r²SCAN run on ordered Cd0.8Hg0.2S0.2Se0.8(100) surface (Imm2), thickness t = 6.4 Å finished: ionization potential = 5.78 eV
r²SCAN run on ordered PbS0.6Te0.4(010) surface (R-3m), thickness t = 4.3 Å finished: ionization potential = 4.80 eV
r²SCAN run on La2YScO6 (P21/c), (010) surface, 5.9 Å film finished: ionization potential = 5.48 eV
r²SCAN run on Pb2CdSn2S5(11-20) surface (R-3m), thickness t = 4.1 Å finished: ionization potential = 4.99 eV